Computed values

1. InGaZnO4 in a low-density amorphous state at 4.75 g/cm³, Zn atom (bonded to 4 O; 2.27 Å from the defect) at an O vacancy (charge +2; the missing O was bonded to 2 In and 1 Zn; nearest metals In at 2.2 Å, Zn at 2.3 Å, In at 2.4 Å, Ga at 3.2 Å and In at 3.5 Å): HSE06 on r2SCAN geometries (remark: such values missed their lab check; a learned potential made the glass; includes a lasting rearrangement of the glass) ⁶⁷Zn quadrupole coupling constant (C_Q) 43.0 MHz